Computed values

CuZrF6 [C2/m] by r2SCAN+D3(BJ)-ATM => magnetization M 0.12 Bohr magnetons per atom
MgMnSi [#129] by DFT-LDA => magnetization M 0.52 Bohr magnetons per atom
SmVO3 [Pnma] by DFT (PBEsol) => magnetization M 1.24 Bohr magnetons per atom
MnPbTeO6 [#149], (11-20) face, thickness t = 5.1 Å by DFT (PBEsol) (remark: not the ground state) => magnetization M 0.33 Bohr magnetons per atom
MnSnS4 [#10] by rVV10 => magnetization M 0.47 Bohr magnetons per atom
MnFe [#164], (10-10) face, thickness t = 8.5 Å by DFT (PBEsol) (remark: doubtful) => magnetization M 0.13 Bohr magnetons per atom
MnRhNiGa [#216], (110) face, thickness t = 6.2 Å by HSE03 => magnetization M 1.33 Bohr magnetons per atom
L21 TaCo2Al, (110) face, thickness t = 4.2 Å by DFT-LDA => magnetization M 0.00 Bohr magnetons per atom
PuCl3 [#176], (0001) face, thickness t = 6.2 Å by DFT (PBEsol) => magnetization M 1.25 Bohr magnetons per atom
Co3Al [P-6m2], (11-20) surface, 5.1 Å film by r2SCAN meta-GGA => magnetization M 1.23 Bohr magnetons per atom
MnNiSn4 [#97] by r2SCAN meta-GGA => magnetization M 0.50 Bohr magnetons per atom
Ru6CuIr2Co6 [Cm] by DFT (PBEsol) (remark: not the ground state) => magnetization M 0.43 Bohr magnetons per atom